Calculations on an isolated pair of neutral Ne and Ca atoms (lowest electronic state found, relative to the separate atoms) with scalar-relativistic ωB97M-V (remark: not checked against measurements) yield an interaction energy (2.6 Å apart) of 0.241 eV, an interaction energy (2.8 Å apart) of 0.163 eV, an interaction energy (3 Å apart) of 0.105 eV, an interaction energy (3.25 Å apart) of 0.055 eV and an interaction energy (3.5 Å apart) of 0.024 eV.

Calculations on atomic F adsorbed on α-quartz SiO2(0001) with 9.7 F per nm² (at an adsorbate coverage of 0.70 per square nanometre) with RPBE-D3//r2SCAN+rVV10 (remark: not checked against measurements; a bond of the surface opens) yield an adsorption energy (negative if bound) of -0.92 eV and an adsorption energy (against half a free F2 molecule) of 0.06 eV.

With HSE06 on r2SCAN geometries, we obtain for an O atom (neighbours Ga at 1.89 Å (which has 4 O), Ga at 1.95 Å (4 O), Ga at 2.00 Å (5 O); 2.4 Å from the defect) at an O vacancy holding two H (charge +1; as H2; the missing O was bonded to 3 Ga; nearest metals Ga at 1.8 Å, Ga at 2.2 Å, Ga at 2.3 Å, Ga at 3.3 Å and In at 3.4 Å) in non-crystalline In-Ga oxide of metal composition In:Ga = 1:1 (remark: a learned potential made the glass; it may ionize in a larger cell; this form is never the stable one in HSE06) a net s spin on the atom (in its PAW sphere) of 0.006 electrons and a net p spin on the atom (in its PAW sphere) of 0.027 electrons.

Calculations on the sublimation 1/2 Al2(C8H15N2)2(Et)4(s) → AlC12H25N2(g) (C8H15N2 has SMILES CCC(C)N=C1CCC[N-]1) (molecular crystal, sp. gr. P21/c, Z(primitive) = 2) with r2SCAN-D4//rev-vdW-DF2 (remark: the same calculation in rev-vdW-DF2 missed its lab check on differences between like compounds) yield a static sublimation energy (no vibrations) of 131.6 kJ/mol and a sublimation enthalpy at 298 K (estimated as the static energy minus 2RT) of 126.7 kJ/mol.

With transition-state theory on r2SCAN+rVV10 (no better than guessing on published processes), we obtain for the initial uptake of pentakis(dimethylamido)tantalum after the inhibitor acetylacetone (enol) (100 Pa; a full layer wherever it stays) on adsorbate-free Cu(111) against model SiOCH (methylated a-SiO₂, 2.8 Si-bound CH₃ and 1.4 OH per square nanometre) (at 10 Pa precursor) (remark: this method missed its lab check on sticking probabilities; first steps on ideal surfaces, not a film's selectivity; one patch of a glass that a learned potential made; the slab may have a lower form; this approach missed its lab check on selectivity; uptake on Cu(111) may be too high) a log10 of the uptake rate on Cu(111) over that on SiOCH (150 °C) of -15.0, a log10 of the uptake rate on Cu(111) over that on SiOCH (250 °C) of -13.2 and a log10 of the uptake rate on Cu(111) over that on SiOCH (350 °C) of -11.9.

With PBE0-D3(BJ)//ωB97X-D3(BJ), we obtain for gaseous RuF2(CO) (name: carbonyldifluororuthenium) (remark: not checked against measurements) a vertical ionization energy of 9.86 eV, an adiabatic ionization energy of 9.35 eV, a vertical electron affinity of 2.45 eV, an adiabatic electron affinity of 2.66 eV and an anion vertical detachment energy of 2.88 eV.

With r2SCAN+rVV10//rev-vdW-DF2, we obtain for cyclo[CH2CH2CH2CH2CH] adsorbed on Si-terminated TiSi(210) (axes b < c < a) (remark: the same calculation in rev-vdW-DF2 missed its lab check) a formation energy (against CH4(g) and H2(g)) of 4.05 eV.

Calculations on gaseous GaMe2(OMe)⁺ (doublet, cation of: methoxodimethylgallium) with ωB97X-D3(BJ) yield a Ga-C distance (center to ligand) of 1.923 Å, a Ga-O distance of 2.044 Å, a C-Ga-C angle of 156 degrees and a C-Ga-O angle of 102 degrees.

With r2SCAN molecular dynamics, we obtain for the recoil ejection of Si(NH2) from the surface of β-Si3N4(0001) with 6.0 NH2 and 6.0 NH per nm² (kick along the outward normal to the group Si(NH2) as a whole, which has 3 Si-N bonds to the surface and whose Si lies 2.27 Å below the highest atom, 1.50 nm² cell at 0 K, one trajectory after a recoil of 22.62 eV) a gain in potential energy (at 56.99 fs) of 15.14 eV, a gain in potential energy (at 70.96 fs) of 15.91 eV, a gain in potential energy (at 85.3 fs) of 16.03 eV and a gain in potential energy (at 98.78 fs) of 14.63 eV.

With DFT (r2SCAN), we obtain for AlLaSi₂ [P3̄m1] (r2SCAN lattice parameters and atomic positions) a ballistic conductance per area (across the (0001) plane) of 0.126 ×10¹⁵ S/m², a ballistic conductance per area (across the (10-10) plane) of 0.384 ×10¹⁵ S/m², a ballistic conductance per area (across the (11-20) plane) of 0.393 ×10¹⁵ S/m² and a ballistic conductance per area (across the (10-11) plane) of 0.364 ×10¹⁵ S/m².

Calculations on O-deficient site (V_O) with added F close to the a-Al₂O₃/a-SiO₂ interface (0.6 Å from interface 1 on the amorphous Al₂O₃ side) with DFT (r2SCAN) (remark: one site in one model; includes a wider rearrangement of the stack; an unsure charge correction; not checked against measurements) yield a passivation reaction energy (negative if exothermic) exchanging atoms with F2 molecules (Fermi level at mid-gap of amorphous Al2O3) of -5.52 eV and a passivation reaction energy (negative if exothermic) from HF, releasing 1/2 H2 (Fermi level at mid-gap of amorphous Al2O3) of -2.70 eV.

Calculations on rutile TiO2 with 1 In for Ti and 1 Sb for Ti in 8 formula units (lowest arrangement found, stress-free, space group Cm, the ideal rutile cell's axes a ≤ b, single domain at 0 K and fixed strain) with DFT (PBEsol) (remark: the same calculation in r2SCAN+rVV10 missed its lab check; the cell is polar, so this may be a frozen ferroelectric's response; undoped rutile TiO2 comes out much too soft) yield a permittivity between fields of ±1 MV/cm (along c) of 163, a polarization induced by 1 MV/cm (along c, in the stiffer sense) of 9.42 μC/cm², an energy density stored at 1 MV/cm (along c, in the stiffer sense) of 4.25 J/cm³, a polarization induced by 1 MV/cm (along c, in the softer sense) of 19.30 μC/cm² and an energy density stored at 1 MV/cm (along c, in the softer sense) of 10.16 J/cm³.